DFT results

DFT (r2SCAN) gives trigonal W3TeS5(0001) surface (P31m, trigonal) a surface energy of 0.05 J/m^2.
DFT (r2SCAN) gives tetragonal NaHg2GaSe4(100) surface (I-4, tetragonal) a surface energy of 0.29 J/m^2.
r2SCAN+rVV10 gives the (111) surface of OsInGa2 (Pmn21) (remark: may be polar) a surface energy of 1.51 J/m^2.
r2SCAN+rVV10 gives monoclinic LaBi3S8(310) surface (Cm, monoclinic) a surface energy of 0.55 J/m^2.
DFT (r2SCAN) predicts that the (12-3) surface of NaSr4GaAs2Te3 (P21/c) has a surface energy of 0.33 J/m^2.
DFT (r2SCAN) gives the (110) surface of MgB2O4 (I-4) (remark: may be polar) a surface energy of 1.89 J/m^2.
r2SCAN+rVV10 predicts that orthorhombic Ga2SeS2(010) surface (Cmc2_1, orthorhombic) has a surface energy of 0.14 J/m^2.
DFT (r2SCAN) predicts that the (100) surface of HfIrAs (Pnma) has a surface energy of 1.42 J/m^2.